{"formula": "bare W(110) versus amorphous Si3N4 with 4.3 NH2 and 4.3 NH per nm²", "case": "initial uptake of tetrakis(dimethylamido)molybdenum with no inhibitor, precursor at 10 Pa", "xc": "transition-state theory on rev-vdW-DF2//r2SCAN+rVV10 (no better than guessing on published processes)", "remark": "this method missed its lab check on sticking probabilities; first steps on ideal surfaces, not a film's selectivity; one patch of a glass that a learned potential made; the reference surface relaxed to a lower form; the slab has a lower form; this approach missed its lab check on selectivity; uptake on W(110) may be too high", "log10[uptake rate on W(110) / uptake rate on Si3N4] at 150 °C": 7.3, "log10[uptake rate on W(110) / uptake rate on Si3N4] at 250 °C": 7.2, "log10[uptake rate on W(110) / uptake rate on Si3N4] at 350 °C": 7.1}